First-principles data

## hydrogen abstraction from CH3OH* by acac*, yielding CH3O* and Hacac*, on Mo(111), Hacac: acetylacetone (enol), acac: acetylacetonate
rev-vdW-DF2 results
remark: this method missed its lab check; the saddle has no imaginary mode on a rigid slab
activation barrier with respect to the separately adsorbed reactants: 0.10 eV

## reaction of adsorbed CH3OH with adsorbed Cl to give adsorbed CH3O and adsorbed HCl on Ir(111) pre-covered with 7.8 Cl atoms per nm², surface cell area 1.03 nm²
r²SCAN+rVV10//rev-vdW-DF2 results
remark: the same calculation in rev-vdW-DF2 missed its lab check on clean surfaces' barriers; the layer rearranges into a higher form than its reference, and a lower one may exist; the barrier may be too high, as the path starts above the reactants' lowest state; the search may have missed a lower arrangement of the layer
activation barrier with respect to the separately adsorbed reactants: 1.48 eV
reverse Ea relative to isolated adsorbed products: 0.27 eV

## reaction N2H4* + Cl* → NH2NH* + HCl* on the W(110) surface
r²SCAN+rVV10//rev-vdW-DF2 results
remark: the same calculation in rev-vdW-DF2 missed its lab check
activation barrier with respect to the separately adsorbed reactants: 1.69 eV

## the reaction CCH2CH2CH(O)CHC* + O* → CCH2CHCH(O)CHC* + OH* on Ru(0001)
RPBE//rev-vdW-DF2 results
activation barrier with respect to the separately adsorbed reactants: 2.26 eV

## the reaction cyclo[C(CHCH)CHCHCHCH]* + O* → cyclo[C(CHCH)CCHCHCH]* + OH* on Rh(211)
rev-vdW-DF2 results
remark: this method missed its lab check
activation barrier with respect to the separately adsorbed reactants: 0.98 eV

## surface reaction Ti(N(CH3)2)2Cl2(ads) + AlH3(ads) → Ti(N(CH3)2)2Cl(ads) + AlH3Cl(ads) on aluminum-terminated γ-TiAl(110)
optB88-vdW//rev-vdW-DF2 results
remark: the same calculation in rev-vdW-DF2 missed its lab check; further bonds break past the saddle
activation barrier with respect to the separately adsorbed reactants: 0.88 eV

## the reaction iPr-amd* + H2O* → HiPr-amd* + OH* on Co(0001), HiPr-amd: N,N'-diisopropylacetamidine, iPr-amd: N,N'-diisopropylacetamidinate
RPBE//rev-vdW-DF2 results
activation barrier with respect to the separately adsorbed reactants: 0.55 eV